## BaScGeF (P4/nmm)
PBEsol results
CBM effective mass: 2.31 m0

## Br1 H2 La1 (R-3m), strained +2.25% in shear between [11-20] and [0001]
rev-vdW-DF2 results
CBM effective mass: 2.77 m0

## Ag3 K2 Li1 O8 V2 (P-4), ε_biax = +2% in the (001) plane, all other strains zero
PBEsol results
CBM effective mass: 0.89 m0

## Co1 Rh3 S4 Sb4 (R3)
r2SCAN results
remark: doubtful
CBM effective mass: 2.13 m0

## Pb2 Se3 Te1 Zn2 (C2)
vdW-DF-C09 results
CBM effective mass: 0.43 m0

## indium vanadium oxide (InVO4) (Cmcm), (001)-plane biaxial strain: +2%
PBEsol results
CBM effective mass: 2.08 m0

## B2 SrO
HSE06 results
CBM effective mass: 0.50 m0
observed: SrO (Fm-3m): electron mass = 0.77 m_e (polaron, Hall mobility)

## C6H6S4 (P21)
rVV10 results
CBM effective mass: 2.22 m0

## ordered Cd0.4Zn0.6Se (I-4m2), (001)-plane biaxial strain: +3.6%
HSE06 results
CBM effective mass: 0.12 m0

## ordered Cd0.625Hg0.375S (P3m1), (11-20)-plane biaxial strain: -1.6%
r2SCAN results
CBM effective mass: 0.09 m0

## magnesium silver aluminum telluride (Mg2AgAlTe4) (I-42m), (100)-plane biaxial strain: -1%
r2SCAN results
CBM effective mass: 0.18 m0

## C2 I4 O2 Pt2 (C2/c), at 1 gigapascals
rVV10 results
remark: doubtful
CBM effective mass: 1.58 m0